Computed values

[r2SCAN] FeSn2 (I4/mcm): compression modulus = 81 GPa
[r²SCAN+U+rVV10] HT-clinoenstatite magnesium metasilicate, no spin: compression modulus = 125 GPa [expt.: MgSiO3 (clinoenstatite HP-C2/c): bulk modulus = 104 GPa (high-pressure phase)]
[r²SCAN+U] perovskite YTiO3 (Pnma, orthorhombic): compression modulus = 188 GPa [expt.: bulk modulus = 163 GPa (GdFeO3-type perovskite, isothermal, from high-pressure compression)]
[r²SCAN+rVV10] FeIn2O4(OH) (P3m1, trigonal): compression modulus = 155 GPa
[r2SCAN] Mn2TiSe4 (Cmmm, orthorhombic): compression modulus = 52 GPa
[r2SCAN] Sr3ZnTcO6 (R-3c, rhombohedral): compression modulus = 117 GPa
[r²SCAN+U] Mn2MoF7 (C2, monoclinic): compression modulus = 59 GPa
[r²SCAN+U] La4Cu3MoO12 (P21/m, monoclinic): compression modulus = 116 GPa
[r2SCAN] BaBe5P4 (P-1, triclinic): compression modulus = 82 GPa
[r2SCAN] In2MoO6 (P42/mnm, tetragonal): compression modulus = 189 GPa
[r²SCAN+rVV10] CsIn4Bi3 (R-3c): compression modulus = 31 GPa
[r2SCAN] MgMn3Ge2 (P4mm, tetragonal): compression modulus = 68 GPa